Simulation summary

1. CuAgAuZn (I-4m2): DFT (r2SCAN) unscreened Drude plasma frequency ħω_p 9.12 eV, lowest unscreened intraband plasma energy over electric-field directions 9.02 eV, −Re(ε)/Im(ε) at a wavelength of 633 nm 8.3, α_s (opaque sample) 14 %, visible light transmission (VLT) through a 10 nm film 58 %, width of the hyperbolic region 0.00 eV
2. Sc3IrO (Cmcm): DFT (r2SCAN) Sc 3d orbital occupancy per atom 1.8, centre of gravity of the occupied Sc 3d states with respect to the Fermi energy -2.33 eV, Ir 5d orbital occupancy per atom 8.1, centre of gravity of the occupied Ir 5d states with respect to the Fermi energy -3.05 eV, O 2p orbital occupancy per atom 5.0, centre of gravity of the occupied O 2p states with respect to the Fermi energy -6.27 eV
3. RhAsO4 (I41md, #109): DFT (r2SCAN) slope of E_g versus pressure 7.4 meV/GPa, computed derivative of the band gap with respect to ln V -1.65 eV, computed volume deformation potential of the minimum direct band gap -1.90 eV, B 223 GPa
4. KTmSiS4 (P21, #4): hybrid DFT (HSE06) (remark: 4f levels left out) computed electronic band gap 3.96 eV
5. La4CuTe3 (Cmmm, #65): r²SCAN+rVV10 Te 5s orbital occupancy per atom 1.6, centre of gravity of the occupied Te 5s states with respect to the Fermi energy -11.92 eV, Te 5p orbital occupancy per atom 4.3, centre of gravity of the occupied Te 5p states with respect to the Fermi energy -3.68 eV
6. Hf4FeZn3 (P4/mmm): DFT (r2SCAN) absolute local spin moment on Fe including SOC 1.64 Bohr magnetons
7. Mn2Co3Zn3 (Pmmm, #47): DFT (r2SCAN) (remark: metallic, and in good metals electrons carry most of the heat) Pugh ratio (K/G) 2.24, compressional wave velocity 5.30 km s⁻¹, v_t 2.80 km s⁻¹, mean acoustic wave velocity 3.13 km s⁻¹, Debye temperature 403 K, κ_min 1.1 W/(m·K)
8. Ba5YS6 (C2/m): r²SCAN+rVV10 real part ε_1 of the complex permittivity for 633 nm light 3.4, imaginary dielectric function ε_2(633 nm) 0.14
9. RbCaCrO4 (P21/m, #11): r²SCAN+U DOS effective mass m_d* of the conduction band 3.6 mₑ, effective DOS N_c (T = 300 K) 1.7e+20 per cm³, E(next same-spin CB) − E(lowest CB) 0.16 eV, opposite-spin CB edge relative to the overall CB minimum 0.81 eV, valence-band hole effective mass 11 mₑ, m*_DOS,h 8.6 mₑ
10. Ca5GaAl4Si5 (P-6m2, #187): DFT (r2SCAN) mean atomic volume 22.1 A^3/atom
11. YZr2Fe9 (R-3m, #166): DFT (r2SCAN) electronic density of states at the Fermi level N(E_F) 0.49 per eV per atom
12. Sc4Ni2RuIn (R-3m): DFT (r2SCAN) intraband plasma frequency 3.60 eV, r.m.s. Fermi speed 4.34 ×10⁵ m/s, product of resistivity and mean free path 17.7 ×10⁻¹⁶ Ω m², ω_p,min 3.48 eV, ω_p,max 3.66 eV, resistivity × MFP along the best axis 17.1 ×10⁻¹⁶ Ω m²